Computed values

4H-SiC (P63mc), Sc on Si's site, 4H polytype, charge -1, on the Si site with 4 C at 1.88 to 1.89 Å, atom: Si with 4 C at 1.82 to 1.90 Å, 3.1 Å from the defect | PBEsol ΔSCF on r2SCAN geometries (remark: such values missed their lab check; the frozen core may make Si's shifts 10 to 20% too large) | Si 2p BE shift referenced to the same crystallographic site in the pristine host -0.49 eV | Si 2p core-level shift with respect to the site-averaged pristine bulk value -0.51 eV
Si₂N₂O/Si(001), Si atom (bonded to 2 O at 1.58 to 1.66 Å and 2 N at 1.72 to 1.87 Å; 2.5 Å from the defect's centre; 1.4 Å into the amorphous Si2N2O from the interface) at a Si dangling bond (backed by two N and one O) (charge +1; 3.6 Å into the amorphous Si2N2O from the interface) in a stack | HSE06 ΔSCF (remark: atoms' shifts narrowly missed their lab check; one small model of the interface; the frozen core made Si's shifts 12% too large in test molecules; includes this model's interface dipole) | Si 2p BE shift (zero at the mean line inside defect-free Si) 4.36 eV
fully strained Si on Si₀.₇₅Ge₀.₂₅(001), Si atom (bonded to 4 Si at 2.36 to 2.37 Å; 4.1 Å from the defect's centre; 0.7 Å into the Si from the interface) at interstitial H (charge +1; 1.3 Å into the Si from the interface) in a stack | HSE06 ΔSCF (remark: atoms' shifts narrowly missed their lab check; one small model of the interface; the frozen core made Si's shifts 12% too large in test molecules; includes this model's interface dipole) | Si 2p XPS chemical shift relative to the average binding energy inside defect-free Si₀.₇₅Ge₀.₂₅ 0.31 eV
Si(001)/SiO₂/HfO₂ stack, Si atom (bonded to 1 O at 1.65 Å and 3 Si at 2.37 to 2.49 Å; 1.3 Å from the defect's centre; 0.4 Å into the Si from the Si/SiO2 interface at the channel's upper face) at an O vacancy (charge 0; 0.1 Å into the amorphous SiO2 from the Si/SiO2 interface at the channel's upper face) in a stack | HSE06 ΔSCF (remark: atoms' shifts narrowly missed their lab check; one small model of the interface; the frozen core made Si's shifts 12% too large in test molecules) | Si 2p BE shift (zero at the mean line inside defect-free Si) 1.19 eV